Calculated properties

r²SCAN+rVV10 predicts that a single germanium atom on the (0001) face of zinc has a shortest adatom–Zn bond length at the global-minimum site of 2.50 angstrom, a Δz from the clean surface's topmost atom, at the most stable binding site of 1.93 angstrom, a Bader charge at the lowest-energy site of -0.19 e and an absolute value of the Hirshfeld-projected spin moment on the adatom, most stable site of 0.00 μ_B.